Computed values

Al<sub>2</sub>Ru in P-3m1, trigonal, cell parameters taken from CoAl<sub>2</sub>; SevenNet-0 (machine-learned potential) (remark: without LO-TO splitting); highest zone-center phonon: 488 cm-1
Ge<sub>2</sub>Si<sub>2</sub>TaW in P4/mmm, tetragonal; MACE-MPA-0 (machine-learned potential) (remark: without LO-TO splitting); highest zone-center phonon: 359 cm-1